DFT results

| crystal | space group | system | functional | remark | result |
|---|---|---|---|---|---|
| bare RuAl (110) substrate | - | N atom (bonded to 2 C and Al, and to Ru of the surface; one of 2 alike) of intact adsorbed Al(NMe2)3, adsorbate coverage of 1.00 per nm² | r2SCAN on r2SCAN+rVV10 geometries | - | ground-state partial charge on N from Bader analysis -1.38 e; final-state partial charge on N from Bader analysis, including the charge of the core hole -1.27 e; extra electrons in the adsorbate's Bader volumes with the core hole relative to the ground state (overestimate of charge transfer) 0.62 |
| hydroxylated α-Al2O3(0001) surface with 15.3 bridging OH groups per nm² | - | N atom (bonded to 2 C and Zr; accepting an H bond from O; one of 4 alike) of intact adsorbed Zr(NEtMe)4, adsorbate coverage of 0.73 per nm² | r2SCAN on r2SCAN+rVV10 geometries | - | ground-state partial charge on N from Bader analysis -1.27 e; final-state partial charge on N from Bader analysis, including the charge of the core hole -1.21 e; extra electrons in the adsorbate's Bader volumes with the core hole relative to the ground state (overestimate of charge transfer) 0.11; peak-to-peak variation of the initial-state nitrogen 1s shift among like atoms 0.53 eV |
| Ru(0001) with a quarter monolayer of atomic oxygen adsorbed at hcp hollows in a (2×2) arrangement | - | N atom (bonded to 2 C and Mo; N-C 1.45 to 1.46 Å, N-Mo 2.00 Å) of intact adsorbed Mo(NMe2)4, adsorbate coverage of 0.99 per nm² | r2SCAN on r2SCAN+rVV10 geometries | partly dissociated, with a bond stretched by over 18% | ground-state partial charge on N from Bader analysis -1.11 e; final-state partial charge on N from Bader analysis, including the charge of the core hole -1.13 e; extra electrons in the adsorbate's Bader volumes with the core hole relative to the ground state (overestimate of charge transfer) 0.88 |
| surface-hydroxylated m-HfO2(001) (7.6 OH_br/nm²) | - | N atom (in C6H18N3Sn; bonded to 2 C and Sn; one of 2 alike) of the adsorbed product of the step O-H* + Sn(NMe2)4 → O-Sn(NMe2)3* + HNMe2, adsorbate coverage of 0.95 per nm² | r2SCAN on r2SCAN+rVV10 geometries | the product may have lower forms | ground-state partial charge on N from Bader analysis -1.30 e; final-state partial charge on N from Bader analysis, including the charge of the core hole -1.19 e; extra electrons in the adsorbate's Bader volumes with the core hole relative to the ground state (overestimate of charge transfer) 0.16; peak-to-peak variation of the initial-state nitrogen 1s shift among like atoms 0.29 eV |
| Mo(110), with half a layer of O in threefold hollows (2×1) | - | N atom (in H6NSi3; bonded to 3 Si) of reacted trisilylamine (split into H6NSi3 (on Mo and O) and 3 × H (on Mo)), coverage 0.89 per nm² | r2SCAN on r2SCAN+rVV10 geometries | other products may be lower | ground-state partial charge on N from Bader analysis -2.29 e; final-state partial charge on N from Bader analysis, including the charge of the core hole -1.74 e; extra electrons in the adsorbate's Bader volumes with the core hole relative to the ground state (overestimate of charge transfer) 0.55 |
| wurtzite AlN | - | vacant Al site neighboring S replacing N, net charge -2 e | r²SCAN | - | mean Bader charge on 2 N atoms at 2.5 Å from the defect centre -2.31 e; mean Bader charge on 2 Al atoms at 2.6 Å from the defect centre 2.37 e; Bader charge of one Al atom 2.7 Å from the defect center 2.37 e; Bader charge of one N atom 2.7 Å from the defect center -2.35 e; Bader charge of one Al atom 2.9 Å from the defect center 2.40 e; Bader charge of one N atom 3.0 Å from the defect center -2.40 e |
| adsorbate-free β-Si3N4(0001) | - | surface N atom (bonded to 2 Si, and to Si of the adsorbate; 0.1 Å below the adsorbate-free surface's top heavy atom) beside reacted SiCl4 (split into Cl3Si (on N and Si) and Cl (on Si)), adsorbate coverage of 0.67 per nm² | r2SCAN on r2SCAN+rVV10 geometries | the surface is metastable, as it has a lower form; other products may be lower | ground-state partial charge on N from Bader analysis -2.27 e; final-state partial charge on N from Bader analysis, including the charge of the core hole -1.71 e |
| wurtzite GaN | - | Zn replacing Ga, charge -1, atom: N with 3 Ga at 1.91 to 1.92 Å and 1 Zn at 2.02 Å, 2.0 Å from the defect | r²SCAN | - | ground-state q_Bader(N) -1.60 e; Bader charge difference Δq of N (defective minus pristine crystal) 0.01 e |
| SiO2(101) (α-cristobalite, single SiOH: 4.9 nm⁻²) | - | N atom (in C6H18HfN3; bonded to 2 C and Hf; one of 3 alike) of the adsorbed product of the step O-H* + HfCp(NMe2)3 → O-Hf(NMe2)3* + CpH, adsorbate coverage of 0.61 per nm² | r2SCAN on r2SCAN+rVV10 geometries | the product may have lower forms | ground-state partial charge on N from Bader analysis -1.31 e; final-state partial charge on N from Bader analysis, including the charge of the core hole -1.20 e; extra electrons in the adsorbate's Bader volumes with the core hole relative to the ground state (overestimate of charge transfer) 0.11; peak-to-peak variation of the initial-state nitrogen 1s shift among like atoms 0.36 eV |
| Si2N2O | Cmc21 | F on O's site next to interstitial H, charge -2 | r²SCAN | - | Bader charge of one N atom 3.3 Å from the defect center -2.31 e; Bader charge of one Si atom 3.3 Å from the defect center 3.11 e; Bader charge of one N atom 3.4 Å from the defect center -2.31 e; Bader charge of one O atom 3.6 Å from the defect center -1.65 e; Bader charge of one N atom 3.7 Å from the defect center -2.30 e; Bader charge of one O atom 3.9 Å from the defect center -1.63 e |
| clean Si(100)-p(2×2) with buckled dimers | - | N atom (bonded to 2 C, and to Si of the surface) of intact adsorbed pyridine, adsorbate coverage of 0.85 per nm² | r2SCAN on r2SCAN+rVV10 geometries | less sure, as electrons probably drifted into a level that the hole pulls down | final-state partial charge on N from Bader analysis, including the charge of the core hole -1.35 e; extra electrons in the adsorbate's Bader volumes with the core hole relative to the ground state (overestimate of charge transfer) 0.52 |
| hydroxylated anatase TiO2(001), with 4.7 terminal OH per nm² | - | N atom (in C6H6N; bonded to H and C, and to Ti of the surface) of the adsorbed product of the step OH* + aniline → NHPh* + H2O, coverage 0.78 per nm² | r2SCAN on r2SCAN+rVV10 geometries | the real surface's full reconstruction is left out; the product may have lower forms | ground-state partial charge on N from Bader analysis -1.32 e; final-state partial charge on N from Bader analysis, including the charge of the core hole -1.24 e; extra electrons in the adsorbate's Bader volumes with the core hole relative to the ground state (overestimate of charge transfer) 0.39 |
| clean C54-TiSi2(001) | - | N atom (bonded to 3 H, and to Ti of the surface) of intact adsorbed NH3, adsorbate coverage of 0.64 per nm² | r2SCAN on r2SCAN+rVV10 geometries | the thin slab distorts; the surface is metastable, as it has a lower form | ground-state partial charge on N from Bader analysis -1.31 e; final-state partial charge on N from Bader analysis, including the charge of the core hole -1.46 e; extra electrons in the adsorbate's Bader volumes with the core hole relative to the ground state (overestimate of charge transfer) 0.56 |
| zinc-blende BN | - | H interstitial neighboring C replacing B, charge 0, atom: N with 1 C at 1.48 Å and 3 B at 1.53 to 1.60 Å, 1.5 Å from the defect | r²SCAN | - | ground-state q_Bader(N) -1.84 e; Bader charge difference Δq of N (defective minus pristine crystal) 0.35 e |
| gaseous bis(N,N'-diisopropylacetamidinato)magnesium (Mg(iPr-amd)2) | - | N atom (bonded to 2 C and Mg; one of 4 alike), one molecule in free space | r2SCAN on r2SCAN+rVV10 geometries | - | ground-state partial charge on N from Bader analysis -1.46 e; final-state partial charge on N from Bader analysis, including the charge of the core hole -1.27 e |
| pristine rhodium (111) substrate | - | N atom (bonded to 3 Rh of the surface) of reacted NF3 (split into N (on Rh) and 3 × F (on Rh)), adsorbate coverage of 1.01 per nm² | r2SCAN on r2SCAN+rVV10 geometries | other products may be lower | ground-state partial charge on N from Bader analysis -0.65 e; final-state partial charge on N from Bader analysis, including the charge of the core hole -0.77 e; extra electrons in the adsorbate's Bader volumes with the core hole relative to the ground state (overestimate of charge transfer) 1.13 |
| added nitrogen atom in amorphous Ru50Ta50 | - | in one cell, at the highest saddle of the easiest endless path, with nearby atoms Ru 2.02, Ta 2.03, Ru 2.06, Ta 2.12, Ta 2.21, Ta 2.57 Å away | r²SCAN | a learned potential made the glass | net Bader charge of the nitrogen atom -1.48 e; approximate partial volume of N 6.6 Å3; maximum atomic displacement in the host (occurring for Ru) 0.54 angstrom |
| Pt | Fm-3m | N_i migration, at the highest-energy saddle point for 3D diffusion, N coordinated by 4 Pt | r²SCAN | run without spin, though r2SCAN would give the crystal moments | N Bader charge -0.67 e; V_Bader(N) 7.1 Å3 |
| TiN(111), with a full layer of O in the places of the next N, and H on one O in three | - | N atom (in C8H27MoN4; bonded to 2 C and Mo) of reacted Mo(NMe2)4 (turned into C8H27MoN4 (with H3 from the slab, on O)), coverage 1.08 per nm² | r2SCAN on r2SCAN+rVV10 geometries | an idealized termination; other products may be lower; the hole is probably overscreened in this small cell; a charge-transfer final state, so the main line may lie higher | final-state partial charge on N from Bader analysis, including the charge of the core hole -1.14 e; extra electrons in the adsorbate's Bader volumes with the core hole relative to the ground state (overestimate of charge transfer) 0.87 |
| Al3Sc | Pm-3m | one N atom captured by the Al monovacancy, N adjacent to 3 Al and 2 Sc | r²SCAN | - | N Bader charge -2.41 e; V_Bader(N) 16.1 Å3 |
| bare a-InGaZnO4 | - | N atom (bonded to 2 C and Zr) of intact adsorbed ZrCp(NMe2)3, adsorbate coverage of 0.86 per nm² | r2SCAN on r2SCAN+rVV10 geometries | one small patch, and a learned potential made the glass; at best metastable, as a reacted form is lower | ground-state partial charge on N from Bader analysis -1.27 e; final-state partial charge on N from Bader analysis, including the charge of the core hole -1.21 e; extra electrons in the adsorbate's Bader volumes with the core hole relative to the ground state (overestimate of charge transfer) 0.18 |
| bare cubic TaN(100), distorted | - | N atom (bonded to H and 2 Si, and to Ta of the surface) of intact adsorbed SiMe3(NHSiMe3), coverage 0.65 per nm² | r2SCAN on r2SCAN+rVV10 geometries | the thin slab distorts; the surface is metastable, as it has a lower form; at best metastable, as a reacted form is lower | ground-state partial charge on N from Bader analysis -1.94 e |
| pristine tungsten (110) substrate | - | N atom (in C8H23HfN4; bonded to 2 C and Hf) of reacted Hf(NMe2)4 (split into C8H23HfN4 (on W) and H (on W)), adsorbate coverage of 0.88 per nm² | r2SCAN on r2SCAN+rVV10 geometries | other products may be lower | ground-state partial charge on N from Bader analysis -1.29 e |
| orthorhombic Hf0.5Zr0.5O2 slab between the (111) surfaces of two TiN electrodes, with a further 5.6 O atoms per square nanometre | - | N atom (bonded to 1 Al at 2.04 Å and 5 Ti at 2.07 to 2.23 Å; bonded to the added Al; 1.0 Å into the electrode from the electrode's outer plane that the polarization points towards) at Al on Ti's site (in the electrode's outer plane that the polarization points towards) in a stack | r²SCAN | one small model of the interface; the oxide has a head-to-head domain wall | Bader partial charge q of nitrogen (ground state) -1.98 e |
| hexagonal La2O3 | P-3m1 | vacant O site neighboring N replacing O, charge +1, on the O site with 4 La at 2.37 to 2.45 Å and the O site with 6 La at 2.73 Å, atom: N with 6 La at 2.51 to 2.98 Å and 2 O at 3.16 Å, part of the defect | r²SCAN | - | ground-state q_Bader(N) -1.81 e |
| monoclinic ZrO2 | P21/c | N replacing O neighboring Ge replacing Zr, charge -1, on the O site with 4 Zr at 2.15 to 2.27 Å, atom: N with 1 Ge at 1.87 Å and 3 Zr at 2.23 to 2.42 Å, part of the defect | r²SCAN | - | ground-state q_Bader(N) -1.60 e |
| metal-insulator-metal stack (amorphous HfO2, TiN(001) electrodes, O excess of 5.2 atoms/nm²) | - | N atom (bonded to 4 Ti at 1.98 to 2.07 Å; 2.2 Å from the defect's centre; in the electrode's outer plane) at a Ti vacancy (in the electrode's outer plane) in a stack | r²SCAN | one small model of the interface; the stack has a lower, rebuilt form; atoms move off their sites | Bader partial charge q of nitrogen (ground state) -1.59 e |
| molybdenite (MoS2) | P63/mmc | N replacing S neighboring F replacing S, 2H polytype, at the measured lattice, charge 0, atom: N with 3 Mo at 1.97 to 1.98 Å and 1 F at 2.41 Å, part of the defect | r²SCAN | - | ground-state q_Bader(N) -1.15 e |
| zincite (ZnO) | - | N replacing O neighboring In replacing Zn, charge 0, atom: N with 3 Zn at 1.93 Å and 1 In at 2.04 Å, part of the defect | r²SCAN | - | ground-state q_Bader(N) -1.48 e |